Simulation summary

[r2SCAN+SOC] Y5Si3 (P63/mcm): average DOS within approximately ±0.4 eV of the Fermi level = 0.559 states/eV per atom
[mBEEF] Hf₄S₄SeTe₃ (P3m1), substitutional bromine impurity at the sulfur site (site 2 of 4), site fraction 1/12: average DOS within approximately ±0.4 eV of the Fermi level = 0.310 states/eV per atom
[hybrid DFT (HSE06)] Sc₅CoGa₄(110) surface (P4/mmm), 4.5 Å thick: net magnetic moment μ = 0.04 μB/atom
[DFT (r2SCAN)] Heusler Co2MnGa (Fm-3m), Cu substituting for Mn, 1 in 8: average DOS within approximately ±0.4 eV of the Fermi level = 0.687 states/eV per atom, spin polarization P close to the Fermi level = 2.91 %, total magnetic moment per cell = 34.31 μB, maximum local spin moment = 2.923 μB
[r2SCAN+rVV10] K2PtSb2 (Cmcm), (100) surface, 10.3 Å film: workfunction = 3.30 eV
[DFT (PBEsol)] In2AlN3 (P3m1), neutral Al vacancy (site 1 of 2), 36-atom cell (remark: doubtful: the moment doesn't fit the electron count, so bands are partly filled on this k-mesh): total magnetic moment per cell = 1.503 μB, maximum local spin moment = 0.444 μB
[DFT (r2SCAN)] K₄Mg₄As₂BiSb (I4mm) (remark: doubtful): hole effective mass m_h* harmonically averaged over directions = 0.566 m_0
[hybrid DFT (HSE06)] MoNiB₂ (Pnma): average DOS within approximately ±0.4 eV of the Fermi level = 0.191 states/eV per atom